Calculated properties

With r²SCAN, we obtain for HfRuRhGe in I-4m2 a PDOS(EF) of hafnium 5d orbitals per eV per atom of Hf of 0.20, a PDOS(EF) of ruthenium 4d orbitals per eV per atom of Ru of 0.30, a PDOS(EF) of rhodium 4d orbitals per eV per atom of Rh of 0.24, a PDOS(EF) of germanium 4s orbitals per eV per atom of Ge of 0.019 and a PDOS(EF) of germanium 4p orbitals per eV per atom of Ge of 0.15.
With r²SCAN, we obtain for Sc2RhIr in P4/mmm a PDOS(EF) of scandium 3d orbitals per eV per atom of Sc of 0.15, a PDOS(EF) of rhodium 4d orbitals per eV per atom of Rh of 0.22 and a PDOS(EF) of iridium 5d orbitals per eV per atom of Ir of 0.26.
Calculations on Y4FeAu in C2/c with r²SCAN yield a PDOS(EF) of yttrium 4d orbitals per eV per atom of Y of 0.72, a PDOS(EF) of iron 3d orbitals per eV per atom of Fe of 0.65 and a PDOS(EF) of gold 5d orbitals per eV per atom of Au of 0.061.
Calculations on Zr3GeO in Cmcm with r²SCAN yield a PDOS(EF) of zirconium 4d orbitals per eV per atom of Zr of 0.50, a PDOS(EF) of germanium 4s orbitals per eV per atom of Ge of 0.006, a PDOS(EF) of germanium 4p orbitals per eV per atom of Ge of 0.066 and a PDOS(EF) of oxygen 2p orbitals per eV per atom of O of 0.061.
Calculations on Y4CuZn3 in P4/mmm with r²SCAN yield a PDOS(EF) of yttrium 4d orbitals per eV per atom of Y of 1.16, a PDOS(EF) of copper 3d orbitals per eV per atom of Cu of 0.092 and a PDOS(EF) of zinc 3d orbitals per eV per atom of Zn of 0.020.
With r²SCAN, we obtain for Ba3NiZn2 in Pnma a PDOS(EF) of barium 5d orbitals per eV per atom of Ba of 1.05, a PDOS(EF) of nickel 3d orbitals per eV per atom of Ni of 0.54 and a PDOS(EF) of zinc 3d orbitals per eV per atom of Zn of 0.007.
Calculations on Ag4Cl6F in C2 with r2SCAN+rVV10 yield a PDOS(EF) of silver 4d orbitals per eV per atom of Ag of 0.55, a PDOS(EF) of chlorine 3p orbitals per eV per atom of Cl of 0.52 and a PDOS(EF) of fluorine 2p orbitals per eV per atom of F of 0.21.
With r²SCAN, we obtain for LaCoAl4 in Cmcm a PDOS(EF) of lanthanum 5d orbitals per eV per atom of La of 0.44, a PDOS(EF) of lanthanum 4f orbitals per eV per atom of La of 0.079, a PDOS(EF) of cobalt 3d orbitals per eV per atom of Co of 0.62 and a PDOS(EF) of aluminum 3p orbitals per eV per atom of Al of 0.21.